First-principles data

Q: What does HSE06 give for tetragonal Mg₂AgAlS₄ in #82?
A: The density is 2.942 g/cm³ and the mean distance to the nearest neighbour is 2.348 Å.

Task: estimate the HSE06 result for trigonal FrKNaSb in #164.
Answer: density 3.807 g/cm³, mean distance to the nearest neighbour 3.536 Å, lattice constant a 5.659 Å, lattice constant c 12.80 Å and mean distance from the K site to its 11 nearest neighbours 3.750 Å

Task: estimate the r2SCAN+rVV10 result for rhombohedral CrF₆ (chromium(VI) fluoride) in #148 (+0.75% biaxial strain in the (11-20) plane).
Answer: density 3.331 g/cm³, mean distance to the nearest neighbour 1.739 Å, shortest distance from Cr to its first shell of neighbours 1.739 Å, longest distance from Cr to its first shell of neighbours 1.739 Å and strain normal to the (11-20) plane -0.362 %

Q: What does rVV10 give for monoclinic C₆FI₂N₃O₆ in #5?
A: The density is 2.803 g/cm³, the mean distance to the nearest neighbour is 1.392 Å, the lattice constant a is 10.51 Å, the lattice constant b is 8.704 Å, the lattice constant c is 6.333 Å and the β of the conventional cell is 99.11 °.

Task: estimate the PBEsol result for cubic HfNbMnFe in #216.
Answer: density 11.01 g/cm³, mean distance to the nearest neighbour 2.655 Å, lattice constant a 6.132 Å and mean distance from the Hf site to its 8 nearest neighbours 2.655 Å

Task: estimate the r²SCAN result for hexagonal TiCo₇ in #187 (remark: doubtful).
Answer: density 8.586 g/cm³, mean distance to the nearest neighbour 2.465 Å, lattice constant a 5.015 Å, lattice constant c 4.089 Å and mean distance from the Co site to its 12 nearest neighbours 2.504 Å

Q: What does r²SCAN give for cubic MnSi (manganese silicide) in #221?
A: The density is 6.516 g/cm³, the mean distance to the nearest neighbour is 2.395 Å, the lattice constant a is 2.766 Å and the mean distance from the Mn site to its 8 nearest neighbours is 2.395 Å.
Experimentally, MnSi (P213) has a density of 5.88 g/cm³.

Q: What does PBEsol give for tetragonal CeIrGa₃ in #107?
A: The density is 9.684 g/cm³, the mean distance to the nearest neighbour is 2.573 Å, the lattice constant a is 4.181 Å, the lattice constant c is 10.62 Å and the mean distance from the Ga site to its first shell of neighbours is 2.533 Å.

Task: estimate the r²SCAN result for WCr4Mo2 in R-3m.
Answer: density 10.42 g/cm³, mean distance to the nearest neighbour 2.541 Å, lattice constant a 4.225 Å, lattice constant c 18.05 Å and mean distance from the W site to its 8 nearest neighbours 2.602 Å

Task: estimate the PBEsol result for CoPd2PtNi4 in P4/mmm.
Answer: density 11.97 g/cm³, mean distance to the nearest neighbour 2.543 Å, lattice constant a 3.704 Å, lattice constant c 7.095 Å and mean distance from the Co site to its 12 nearest neighbours 2.554 Å

Task: estimate the r2SCAN+D3(BJ) result for trigonal WV₃S₄Se₂Te₂ in #156.
Answer: density 6.050 g/cm³, mean distance to the nearest neighbour 2.469 Å, lattice constant a 3.300 Å, lattice constant c 51.09 Å and mean distance from the V site to its 6 nearest neighbours 2.506 Å

Q: What does r²SCAN give for tetragonal TiRh₄Zn₂Ge in #107?
A: The density is 10.10 g/cm³, the mean distance to the nearest neighbour is 2.581 Å, the lattice constant a is 5.987 Å and the lattice constant c is 12.16 Å.

Task: estimate the HSE06 result for trigonal YCuS₂ in #156.
Answer: density 4.368 g/cm³, mean distance to the nearest neighbour 2.422 Å, lattice constant a 3.929 Å, lattice constant c 6.159 Å and shortest distance from Cu to another atom 2.305 Å

Q: What does r²SCAN give for monoclinic Fe₃Co₂ in #15?
A: The density is 9.590 g/cm³, the mean distance to the nearest neighbour is 2.375 Å, the lattice constant a is 8.103 Å, the lattice constant b is 4.212 Å, the lattice constant c is 6.200 Å and the β of the conventional cell is 110.9 °.

Q: What does PBEsol give for tetragonal MnFeSn₂ in #123 (remark: not the ground state)?
A: The density is 9.160 g/cm³, the mean distance to the nearest neighbour is 2.737 Å, the lattice constant a is 4.478 Å, the lattice constant c is 3.148 Å and the mean distance from the Sn site to its 8 nearest neighbours is 2.737 Å.

Task: estimate the r²SCAN result for Sr2SnAs2 in Immm.
Answer: density 5.285 g/cm³, mean distance to the nearest neighbour 2.959 Å, lattice constant a 4.461 Å, lattice constant b 6.727 Å, lattice constant c 9.293 Å and mean distance from the As site to its 9 nearest neighbours 3.161 Å

Q: What does r²SCAN give for rhombohedral CuS (copper(II) sulphide) in #160?
A: The density is 4.609 g/cm³, the mean distance to the nearest neighbour is 2.232 Å, the lattice constant a is 3.594 Å, the lattice constant c is 46.18 Å and the mean distance from the Cu site to its 4 nearest neighbours is 2.239 Å.
As measured, CuS (P63/mmc) has a density of 4.6 g/cm³ (288 to 298 K).

Q: What does rev-vdW-DF2 give for rhombohedral Cu₂CrI₆ in #146?
A: The density is 5.481 g/cm³, the mean distance to the nearest neighbour is 2.537 Å, the lattice constant a is 6.984 Å, the lattice constant c is 20.24 Å and the mean distance from the I site to its 2 nearest neighbours is 2.622 Å.

Task: estimate the PBEsol result for cubic Tl₂SnCl₆ (thallium hexachlorostannate) in #225 (-0.75% biaxial strain in the (001) plane).
Answer: density 5.157 g/cm³, mean distance to the nearest neighbour 2.666 Å, shortest distance from Cl to its first shell of neighbours 2.436 Å, longest distance from Cl to its first shell of neighbours 2.444 Å and strain normal to the (001) plane 0.782 %

Q: What does HSE06 give for cubic La₂Pt₂O₇ in #227?
A: The density is 8.980 g/cm³, the mean distance to the nearest neighbour is 2.100 Å, the lattice constant a is 10.49 Å and the mean distance from the Pt site to its 6 nearest neighbours is 2.036 Å.

Task: estimate the r²SCAN result for monoclinic CoCuNi₄Al₈ in #10.
Answer: density 5.220 g/cm³, mean distance to the nearest neighbour 2.418 Å, lattice constant a 6.871 Å, lattice constant b 4.034 Å, lattice constant c 6.984 Å and β of the conventional cell 109.7 °

Task: estimate the HSE06+D3 result for rhombohedral CdSe (cadmium(II) selenide) in #166.
Answer: density 5.700 g/cm³, mean distance to the nearest neighbour 2.633 Å, lattice constant a 4.422 Å, lattice constant c 19.75 Å and mean distance from the Se site to its 4 nearest neighbours 2.690 Å
In the lab, CdSe (hexagonal, P63mc) shows a density of 5.655 g/cm³ (single crystal, 298 K).

Q: What does r²SCAN give for monoclinic YInAl₂N₄ in #12?
A: The density is 5.969 g/cm³, the mean distance to the nearest neighbour is 2.122 Å, the lattice constant a is 10.49 Å, the lattice constant b is 3.141 Å, the lattice constant c is 5.380 Å and the β of the conventional cell is 99.99 °.

Task: estimate the PBEsol result for CuAu-I-type PtMn (+1.5% uniaxial strain along [100]).
Answer: density 14.82 g/cm³, mean distance to the nearest neighbour 2.679 Å, shortest distance from Pt to its first shell of neighbours 2.679 Å, longest distance from Pt to its first shell of neighbours 2.783 Å and mean transverse strain -0.356 %